Crystal & Symmetry & System & Method & Remark & Result \\
\hline
Hf3SSeTe4 & P3m1 & at 4 GPa & HSE06+D3(BJ) & - & mean density of states in a window of roughly ±0.2 eV centred on E$_F$ 0.134 states/eV per atom \\
monoclinic CaGe$_2$O$_5$ & - & (100) in-plane biaxial strain of -2.4% & HSE06 hybrid DFT & - & computed minimum direct band gap 5.121 eV \\
cubic MgMo$_5$Te$_8$ & #216 & - & vdW-DF3-opt1 & - & bulk modulus B$_0$ 87 GPa \\
hexagonal CeRhIn & #189 & (0001) in-plane biaxial strain of +0.75% & SOGGA11 & - & atomic volume 22.0 A^3/atom \\
monoclinic Ag$_3$InP$_2$O$_8$ & #12 & (001) in-plane biaxial strain of +1.5% & MACE-MPA-0 (machine-learned potential) & - & E(ε) − E(0) 1.856 meV per atom; mean in-plane stress (negative in compression) 1.463 GPa \\
PbAs & C2/m & - & r²SCAN+rVV10 & - & shortest center-to-vertex distance in the As coordination polyhedron 2.431 angstrom; longest As–X distance (X = first-shell neighbor) 2.432 angstrom \\
cubic Cr$_2$P & #225 & - & OFR2 & - & computed VBM–CBM gap 0.00 eV \\
trigonal CaB$_2$F$_8$ & #164 & (0001) in-plane biaxial strain of +1.6% & HSE06 hybrid DFT & - & computed minimum direct band gap 10.08 eV \\
cubic TiScO$_3$ & #221 & - & r2SCAN meta-GGA & - & ρ 4.206 g cm⁻³; average nearest-neighbour interatomic distance 2.066 angstrom; cell length a 3.817 angstrom; mean distance between the scandium site and the 12 closest atoms 2.699 angstrom \\
monoclinic GeBiSbSe$_4$ & #6 & Pm ordering, 56% unlike pairs & HSE06 hybrid DFT & doubtful: it includes the strain energy of another functional's geometry & E − E(Pm order, 67% unlike pairs) -3.694 meV per atom \\
triclinic Cu$_2$HgGeSe$_2$Te$_2$ & #1 & - & r2SCAN meta-GGA & - & formation energy from the elements -0.21 eV atom⁻¹ \\
monoclinic MgIn$_2$Se$_2$Te$_2$ & #5 & (001) in-plane biaxial strain of -2.4% & DD-r²SCANH & - & computed VBM–CBM gap 2.19 eV \\
hexagonal Ni$_3$N & - & - & DFT (PBEsol) & - & computed VBM–CBM gap 0.00 eV \\
trigonal Ta$_2$CSeTe & #156 & - & r²SCAN+rVV10 & - & atomic volume 18.5 A^3/atom \\
hexagonal Ni$_4$ZnGaN$_2$ & #187 & - & DFT (PBEsol) & - & elastic constant C$_{33}$ 269.0 GPa; elastic constant C$_{44}$ 79.23 GPa; polycrystalline Poisson's ratio ν (Hill average) 0.341; longitudinal sound speed in the polycrystalline material 5.620 km/s; transverse elastic wave velocity in the polycrystal 2.763 km/s; θ$_D$ from elastic constants 423.8 K \\
tetragonal ordered Cs$_{0.5}$Rb$_{0.5}$MgSb$_{0.75}$As$_{0.25}$ & #107 & - & DFT-LDA & - & computed VBM–CBM gap 0.93 eV \\
C14H16Cl2N2O6 & P-1 & - & HSE06+D3 & doubtful: it relaxed to a cell whose proportions differ from the given one's by over 8% & computed minimum direct band gap 2.496 eV \\
orthorhombic SO$_2$Cl$_2$ & #43 & under an applied pressure of 2 GPa & HSE06+D3 & - & computed minimum direct band gap 5.919 eV \\
WMo$_2$S$_6$ & - & atomically thin sheet, +3% in-plane biaxial strain & GW (G0W0 from r²SCAN) & - & computed minimum direct band gap 1.955 eV \\
Ga2TeSe & Ima2 & +3% biaxial strain in the (001) plane & rMS-RPBEl & - & atomic volume 27.0 A^3/atom \\
orthorhombic CoCu$_3$Ni$_3$ & #44 & - & DFT (PBEsol) & - & mean density of states in a window of roughly ±0.2 eV centred on E$_F$ 0.981 states/eV per atom; electron spin polarization in an energy window around E$_F$ -52.29 %; largest local magnetic moment (spin contribution) 1.657 Bohr magnetons \\
rhombohedral PdCoSn$_6$ & #148 & - & DFT (PBEsol) & - & formation energy from the elements -0.10 eV atom⁻¹ \\
FePt6Pd & Pmm2 & on the lattice of FeCo6Pd & DFT (PBEsol) & - & magnetic moment per atom 0.47 μB per atom \\
rhombohedral SrBi$_3$Fe$_3$TiO$_{12}$ & #146 & - & r2SCAN meta-GGA & - & largest local magnetic moment (spin contribution) 4.041 Bohr magnetons \\
orthorhombic Sc$_2$S$_2$Te & #71 & - & PET-OMat-S (machine-learned potential) & - & shear modulus (VRH average) 27.70 GPa; isotropic Young's modulus in the Voigt–Reuss–Hill (VRH) scheme 68.77 GPa; polycrystalline Poisson's ratio ν (Hill average) 0.241; longitudinal sound speed in the polycrystalline material 4.687 km/s; transverse elastic wave velocity in the polycrystal 2.736 km/s; θ$_D$ from elastic constants 307.8 K \\
hexagonal Pb$_3$Si$_3$N$_8$ & #174 & biaxially strained by +1.6% in the (0001) plane, cell otherwise fixed & PBEsol0 & - & computed minimum direct band gap 1.760 eV \\
Ca4LiSn2 & R-3m & - & PET-OMat-S (machine-learned potential) & without LO-TO splitting & ω$_{max}$(Γ) 243 1/cm \\
cubic ZrSc$_3$N$_4$ & #221 & - & PET-MAD-S 1.6 (machine-learned potential) & - & bulk modulus B$_0$ 211 GPa \\
rhombohedral MgLa$_2$CoO$_6$ & #148 & uniaxial [0001] strain of +0.8% & PBEsol+DMFT & - & largest local d moment surviving at long times in the paramagnet 0.988 Bohr magnetons; instantaneous d-shell moment (maximum over sites) 1.534 Bohr magnetons \\
monoclinic ordered HfS$_{0.5}$Te$_{1.5}$ & #12 & - & rev-vdW-DF2 & - & mean density of states in a window of roughly ±0.4 eV centred on E$_F$ 0.245 states/eV per atom \\
rhombohedral MgAl$_2$GeO$_6$ & #146 & - & r2SCAN meta-GGA & - & shear modulus (VRH average) 137.1 GPa; isotropic Young's modulus in the Voigt–Reuss–Hill (VRH) scheme 342.2 GPa; elastic constant C$_{11}$ 435.4 GPa; elastic constant C$_{12}$ 155.5 GPa; elastic constant C$_{13}$ 110.2 GPa \\
rhombohedral MnCo$_3$ & #166 & - & r2SCAN meta-GGA & - & atomic volume 11.7 A^3/atom \\